First-principles data

With CCSD(T)//ωB97X-D3(BJ), we obtain for the gas-phase dissociative ionization e⁻ + MgCp(vinyl) → MgCp + C2H3⁺ + 2 e⁻ (remark: not checked against measurements) a 0 K thermochemical threshold energy of 11.74 eV. With r2SCAN-D4//ωB97X-D3(BJ), we obtain for the gas-phase ion-pair formation e⁻ + Si(NMe2)3(OH) → Si(NMe2)2(OH)⁻ + NMe2⁺ (rearranged) + e⁻ (remark: not checked against measurements) a 0 K thermochemical threshold energy of 8.94 eV. Calculations on the gas-phase dissociative ionization e⁻ + Co(NH2)(iPr-amd) → Co(iPr-amd) + NH2⁺ + 2 e⁻ (iPr-amd: N,N'-diisopropylacetamidinato) with B2GP-PLYP-D3(BJ)//ωB97X-D3(BJ) (remark: not checked against measurements; spin-contaminated; an electronic state is unsure) yield a 0 K thermochemical threshold energy of 15.10 eV. Calculations on the gas-phase dissociative ionization e⁻ + Ti(C5Me5)H3 → TiH3⁺ (rearranged) + C5Me5 + 2 e⁻ with r2SCAN-D4//ωB97X-D3(BJ) (remark: not checked against measurements) yield a 0 K thermochemical threshold energy of 11.12 eV. With B2GP-PLYP-D3(BJ)//ωB97X-D3(BJ), we obtain for the gas-phase dissociative ionization e⁻ + SiMe2(NMe2) → SiMe2 + NMe2⁺ (rearranged) + 2 e⁻ (remark: not checked against measurements) a 0 K thermochemical threshold energy of 8.69 eV. Calculations on the gas-phase dissociative electron attachment e⁻ + MoO2H(iPr-amd) → Mo(O)H(iPr-amd)⁻ + O (iPr-amd: N,N'-diisopropylacetamidinato) with r2SCAN-D4//ωB97X-D3(BJ) (remark: not checked against measurements) yield a 0 K thermochemical threshold energy of 5.95 eV. With ωB97M-V//ωB97X-D3(BJ), we obtain for the gas-phase dissociative ionization e⁻ + NbCl4(NHtBu) → NbCl4 + NHtBu⁺ (rearranged) + 2 e⁻ (remark: not checked against measurements) a 0 K thermochemical threshold energy of 7.47 eV. With ωB97M-V//ωB97X-D3(BJ), we obtain for the gas-phase dissociative ionization e⁻ + Nb(tBu)F4 → Nb(tBu)F3⁺ + F + 2 e⁻ (remark: not checked against measurements) a 0 K thermochemical threshold energy of 12.29 eV.